Crystal	Symmetry	Functional	Result
Rh₂VNb₅	P-4m2	r²SCAN	imaginary part of the dielectric constant due to interband transitions at 3 eV 17; imaginary part of the dielectric constant due to interband transitions at 5 eV 13
RuRhNiO₆	P-31c	r2SCAN+U	shear modulus of elasticity 80.6 GPa; elastic modulus (E) 206 GPa; Poisson's ratio (μ) 0.27; density 6.31 g/cm^3; bulk modulus (K) 145 GPa; universal anisotropy index (5G_V/GR + KV/KR − 6) 0.47
HfAg₂Te₃	P2₁/m	r2SCAN+rVV10 shifted to the HSE06 gap	real part of the refractive index for E ∥ b at 589 nm 3.55; refractive index n for 589 nm light polarised at 22° to the c axis 3.56; n(589 nm) at 32° from the a axis 4.52
Zn₃CaRb₄F₁₂	Im-3m	r²SCAN	Vzz(Rb) 2.90 ×10²¹ V/m²; EFG asymmetry parameter η at the Rb site 0.00; Rb quadrupolar coupling magnitude 9.36 MHz; highest pure quadrupole resonance frequency of rubidium 4.68 MHz; Vzz(Ca) 0.00 ×10²¹ V/m²; Vzz(Zn) -3.26 ×10²¹ V/m²
IrSc₃O₆	R-3	r²SCAN	hole effective mass mh* in the (001) plane 3.5 m₀; hole eff. mass (c direction) 4.8 m₀
CdIBr	P3m1	r2SCAN+rVV10	volume per atom 32.3 Å3/atom
W₃NpK₂O₁₂	R-3m	r2SCAN+U	maximum integrated spin magnetization within an atomic sphere 2.58 Bohr magnetons
ZnZrCa	I4/mmm	r²SCAN	absorption cross section per particle volume (C_abs/V) for a small sphere immersed in water, 400 to 700 nm 25 μm²/μm³; absorption cross section per particle volume (C_abs/V) for a small sphere immersed in water, 700 to 1350 nm 4.7 μm²/μm³